DFT results

cyclo[C(CH3)(O)CHCHCHCH]_ad → CH3C(O)CHCHCHCH_ad on the (0001) surface of Ru
functional: optB88-vdW//rev-vdW-DF2
remark: not checked against measurements
reaction energy (each species adsorbed separately): -0.47 eV

surface reaction CH2CH_ads → CH2C_ads + H_ads on TiN(100), N/Ti termination
functional: r2SCAN+rVV10//rev-vdW-DF2
remark: not checked against measurements
reaction energy (each species adsorbed separately): 0.81 eV

mono-Cl-terminated Si(100)-(2×1) (one Cl bonded to each dimer atom), etch step (*Si)SiCl3 + *Si-Cl → *Si-*Si + SiCl4(g), where the two that stay were already bonded before the step (SiCl4 leaving, with a neighbour's Cl; once the site has reacted with 2 HCl), 1.18 nm² cell
functional: HSE06-D3(BJ)//r2SCAN+rVV10
remark: not checked against measurements; includes the strain of a crowded layer
reaction energy (to the adsorbed products, before desorption): 0.82 eV

a-Al2O3 with an OH site density of 7.2 sites/nm², reaction [C2H5O]* + MoOCl4 → Cl* + [C2H5O]MoOCl3 at a full inhibitor layer of ethanol (bound by EtOH + OH* → C2H5O* + H2O; 5.4 per nm²), less one molecule per cell,, 1.11 nm² cell
functional: optB88-vdW//r2SCAN+rVV10
remark: not checked against measurements; one patch of a glass that a learned potential made; the slab has a lower form
reaction energy (from the separated reactants to the separated products): 0.55 eV

Si-H-terminated α-cristobalite SiO2(101) (4.9 groups/nm²), reaction BuSH → SBu* + H* (by S-H scission, opening one of the surface's Si-O bonds; BuSH = butanethiol), 1.63 nm² cell
functional: optB88-vdW//r2SCAN+rVV10
remark: not checked against measurements
reaction energy (from the separated reactants to the adsorbed products): 0.87 eV

elementary step CH4* → CH3* + H* on CH-covered Ir(111) with 7.8 preadsorbed CH per nm², 1.03 nm² cell
functional: r2SCAN+rVV10//rev-vdW-DF2
remark: not checked against measurements
reaction energy (each species adsorbed separately): 0.14 eV

elementary step cyclo[C(CC)CHCHCHCHCH]* + O* -> cyclo[C(CC)CCHCHCHCH]* + OH* on the Mo(111) surface
functional: r2SCAN+rVV10//rev-vdW-DF2
remark: not checked against measurements
reaction energy (each species adsorbed separately): 0.26 eV

cleavage of chlorine from surface-bound Si2Cl6, with SiCl2SiCl3 and Cl both staying adsorbed, on NbSi2(10-12) terminated by silicon
functional: RPBE//rev-vdW-DF2
remark: not checked against measurements
reaction energy (each species adsorbed separately): -0.79 eV

surface reaction BHOC(CF3)(CHC(CF3)(O))(ads) → hfac(ads) + BH(ads) on Cu(111), hfac: hexafluoroacetylacetonate
functional: r2SCAN+rVV10//rev-vdW-DF2
remark: not checked against measurements
reaction energy (each species adsorbed separately): 0.94 eV

cyclo[CH2CH2CH2CH2CH2](ads) → cyclo[CH2CH2CH2CH2CH](ads) + H(ads) on the Ni-terminated (100) surface of δ-Ni2Si, indexed with b < a < c
functional: optB88-vdW//rev-vdW-DF2
remark: not checked against measurements
reaction energy (each species adsorbed separately): 0.43 eV

decomposition of surface-bound O2 to 2 surface-bound oxygen atoms on the Rh(211) facet
functional: optB88-vdW//rev-vdW-DF2
remark: not checked against measurements
reaction energy (each species adsorbed separately): -2.46 eV

splitting of surface-bound Si2H6 into 2 surface-bound SiH3 fragments on silicon-terminated CoSi2(111)
functional: optB88-vdW//rev-vdW-DF2
remark: not checked against measurements; an adsorbed state has a lower form, perhaps behind a barrier
reaction energy (each species adsorbed separately): -1.32 eV

reaction SiCl2N(CH3)2* → N(CH3)2* + SiCl2* on Si-terminated IrSi(011) (axes b < a < c)
functional: RPBE//rev-vdW-DF2
remark: not checked against measurements
reaction energy (each species adsorbed separately): -0.06 eV

fluorosilicate glass (SiOF) with 7% F (modelled as Si36F8O68), reaction Si-F + H2O → Si-OH + HF of one molecule with one Si-F bond, lowest found in a search over such bonds
functional: PBE0-D3(BJ) on r2SCAN+rVV10 geometries
remark: the same calculation in r2SCAN+rVV10 missed its lab check on reaction energies; the glass is a bond-switching model
reaction energy (from the free gas and the empty glass, with the by-product removed to the gas, negative if favourable): 0.22 eV

amorphous MoO3, OH coverage 4.1 nm⁻² (native MoOx model), reaction O-H* + MoO2Cl2 → O-MoO2Cl* + HCl, 1.46 nm² cell
functional: ωB97M-V//r2SCAN+rVV10
remark: not checked against measurements; one patch of a glass that a learned potential made
reaction energy (from the separated reactants to the separated products): -0.05 eV

Si3H8 dissociation into SiH3SiH2 and SiH3 on the Si-terminated (011) surface of MnP-type RhSi (lattice axes b < a < c)
functional: rev-vdW-DF2
remark: not checked against measurements; an adsorbate has partly split
reaction energy (each species adsorbed separately): -1.73 eV